Calculations on a Si vacancy near the interface of SiO2 on Si(110) (4.7 Å into the Si from interface 1, at a site bonded to 4 Si) with HSE06 (remark: one site in one model; one charge is only metastable; a nearby site is lower; a lower state of another sort isn't counted; this method missed its lab check) yield a transition level above valence band of Si (+2/+1) of -0.24 eV, a transition level below conduction band of Si (+2/+1) of 1.37 eV, a transition level above valence band of amorphous SiO2 (+2/+1) of 3.30 eV, a transition level below conduction band of amorphous SiO2 (+2/+1) of 4.17 eV, a transition level above valence band of Si (+1/0) of -0.17 eV and a transition level below conduction band of Si (+1/0) of 1.30 eV.
Calculations on interstitial H near the interface of HfO2/SiO2 on Si(110) (2.7 Å into the amorphous SiO2 from interface 3, the second interface of SiO2 with HfO2, bonded to 1 O at charge +1, bonded to 1 Hf at charge -1) with r2SCAN (remark: one site in one model; one charge is only metastable; its depth differs with its charge; the same calculation in HSE06 missed its lab check) yield a transition level above valence band of Si (+1/0) of 1.85 eV and a transition level above valence band of Si (0/-1) of -0.35 eV.